DFT results

According to r2SCAN+SOC, a neutral Pt vacancy (site 3 of 3) in Ge2PdPt3 [Pmc21] (24-atom supercell) has a density of states within about 0.4 eV of the Fermi level of 0.224 states/eV per atom. At the LDA level, GeMn4S8 [F-43m] shows a density of states within about 0.4 eV of the Fermi level of 0.624 states/eV per atom, a spin polarisation near the Fermi level of 17.08 % and a largest spin moment on one atom of 3.741 μB. At the PBEsol level, Sc substituting for Ta (14-fold site) in Ta8V [I4/mmm] (1 in 24) shows a density of states within about 0.4 eV of the Fermi level of 1.367 states/eV per atom. At the PBEsol level, a Sn substitutional on Al in Al2Ir3Mn [P4/mmm] (substitution level 1/8) shows a density of states within about 0.4 eV of the Fermi level of 0.397 states/eV per atom, a net spin moment of the cell of 0.039 μB and a largest spin moment on one atom of 3.613 μB.